Computed values

Crystal, Space group, Case, Method, Remark, Result
Ge2 Mo3 Si4, "C2, #5", -, HSE06, -, computed bandgap 0.46 eV
Cu5 In1, "C2/m, #12", -, PBEsol, without LO-TO splitting, highest-frequency Γ mode without LO–TO splitting 238 cm⁻¹
KSrNb2O6, P4/mmm, -, r2SCAN, -, electrical resistivity at 300 K 14.0 μΩ cm
Al3 Ru1 Ti1 W1, "Amm2, #38", -, r2SCAN, -, density 7.756 g/cm3; mean nearest-neighbour distance 2.612 Å; unit cell dimension a 4.306 Å; b 3.234 Å; unit-cell edge length c 12.72 Å; Ru-site bond length averaged over the 12 nearest neighbours 2.779 Å
In1 N1, -, +3% shear strain between [1-100] and [0001], GFN1-xTB (tight binding), -, lowest optical phonon frequency at Γ (imaginary shown as negative) 67.77 cm⁻¹
In1 La2 O1 Sc1, "P4/mmm, #123", -, MACE-MPA-0 (machine-learned potential), without LO-TO splitting, highest-frequency Γ mode without LO–TO splitting 284 cm⁻¹
RbCsPtC2, P3m1, -, PBEsol, -, incompressibility 39 GPa
Au1 Ba2 F1 O2, "R-3m, #166", -, PBEsol+D3, doubtful, harmonic average of the effective mass of holes over crystal directions 3.354 mₑ
Bi1 Br3 Sr3, "Pm-3m, #221", -, PBEsol, -, harmonic average of the effective mass of holes over crystal directions 0.267 mₑ; VRH shear modulus G 16.72 GPa; Young's modulus (Voigt–Reuss–Hill average) 41.67 GPa; elastic tensor component C11 68.52 GPa; elastic tensor component C12 6.74 GPa
SiGeO4, Cc, -, HSE06, -, highest Gamma-point phonon wavenumber of the calculated cell 1137 cm⁻¹; alloy formation enthalpy from the Ama2 parent compounds GeO2 and SiO2 9.996 meV/atom
As3 Ga7 P3 Sb1, "R3m, #160", -, HSE06, -, computed bandgap 0.62 eV
Ba2 Cl1 In1 O3, "P4/nmm, #129", -, MACE-MPA-0 (machine-learned potential), -, formation energy per atom -2.40 eV atom⁻¹
Pt2 Sc1 Y1, "P4/mmm, #123", -, PBEsol, -, N(E) within ~0.2 eV of E_F 0.612 states/eV per atom; mean magnitude of the group velocity on the Fermi surface 6.292 10⁵ m/s; VRH shear modulus G 41.02 GPa; Young's modulus (Voigt–Reuss–Hill average) 111.8 GPa; elastic tensor component C11 174.6 GPa; elastic tensor component C12 110.4 GPa
Ti3Rh2Pd, P4/mmm, -, r2SCAN, -, "N(E) within ~0.2 eV of E_F 0.812 states/eV per atom; spin polarisation in the vicinity of the Fermi level 22.35 %; maximum local spin moment 0.735 μB; Drude ħω_p (rms average over x, y and z) 3.999 eV; Drude plasma frequency for light polarized in the basal plane 4.310 eV; ω_p ∥ c 3.290 eV"
Sc2Cl2I3Br, P1, -, rVV10, -, incompressibility 14 GPa
β-PbO2, P42/mnm, +2.4% biaxial strain in the (100) plane, LDA, doubtful: the gap is so narrow that the bands may be crossed or inverted, computed smallest direct gap 0.149 eV